Calculated properties

MoAu3 (space group Pmmn) was studied in SevenNet-0 (machine-learned potential) (remark: doubtful: it relaxed to a cell whose proportions differ from the given one's by over 8%), where its ΔH_f equals 0.2 eV/atom.